{"formula": "Cs₄Si₄Te₃Se₇", "sg": "P2₁3, #198", "xc": "r2SCAN+rVV10", "bulk modulus [GPa]": 11}
{"formula": "PbSn₂Po₃", "sg": "I4/mmm, #139", "xc": "r2SCAN+rVV10", "bulk modulus [GPa]": 44}
{"formula": "Sr4Ge3N2", "sg": "P21/m", "xc": "r2SCAN+rVV10", "bulk modulus [GPa]": 54}
{"formula": "Hf₄Pd₅Sn₄", "sg": "P4̄3m, #215", "xc": "r2SCAN", "bulk modulus [GPa]": 140}
{"formula": "InAlO₃", "sg": "R3c, #161", "xc": "r2SCAN", "bulk modulus [GPa]": 191}
{"formula": "CaLa₂CeN₄", "sg": "C2/m, #12", "xc": "r2SCAN", "bulk modulus [GPa]": 123}
{"formula": "PbPtS₃", "sg": "Pnma, #62", "xc": "r2SCAN+rVV10", "bulk modulus [GPa]": 50}
{"formula": "K3Bi2InS6", "sg": "P-3m1", "xc": "r2SCAN+rVV10", "bulk modulus [GPa]": 47}
{"formula": "Na₉Tl₃Bi₄", "sg": "Pm3̄m, #221", "xc": "r2SCAN+rVV10", "bulk modulus [GPa]": 26}
{"formula": "Zn4Sn2SeS3Cl8", "sg": "Pm", "xc": "r2SCAN+rVV10", "bulk modulus [GPa]": 22}
{"formula": "BeCrO4", "sg": "I-4", "xc": "r2SCAN+U", "bulk modulus [GPa]": 12}
{"formula": "Sc₃HfSi₄O₁₃N", "sg": "C2/m, #12", "xc": "r2SCAN", "bulk modulus [GPa]": 178}
{"formula": "Hg₂Te", "sg": "P3̄m1, #164", "xc": "r2SCAN", "bulk modulus [GPa]": 45}
{"formula": "Bi₃Pt₃O₁₁", "sg": "Pn3̄, #201", "xc": "r2SCAN", "bulk modulus [GPa]": 161}
{"formula": "Y₄CON₂", "sg": "R3̄m, #166", "xc": "PBEsol", "bulk modulus [GPa]": 142}
{"formula": "La2O", "sg": "P4/mmm", "xc": "r2SCAN", "bulk modulus [GPa]": 74}
{"formula": "Sc3Hf3Os4Ir2", "sg": "Pmm2", "xc": "r2SCAN", "bulk modulus [GPa]": 207}
{"formula": "ZnCoS2", "sg": "I-42d", "xc": "r2SCAN+rVV10", "bulk modulus [GPa]": 79}
{"formula": "GeW₂O₆", "sg": "C2/c, #15", "xc": "r2SCAN+U", "bulk modulus [GPa]": 124}
{"formula": "LiSr₂AlSi₂", "sg": "Ibam, #72", "xc": "PBEsol", "bulk modulus [GPa]": 45}
{"formula": "Cs₅SnP₃", "sg": "P2₁/c, #14", "xc": "r2SCAN+rVV10", "bulk modulus [GPa]": 20}
{"formula": "ZnAl₅", "sg": "P6₃/mmc, #194", "xc": "PBEsol", "bulk modulus [GPa]": 84}
{"formula": "Sr4Mg8In3Ga3Al2N16", "sg": "Pm", "xc": "r2SCAN", "bulk modulus [GPa]": 123}
{"formula": "CsKPdC₂", "sg": "C2/m, #12", "xc": "r2SCAN", "bulk modulus [GPa]": 33}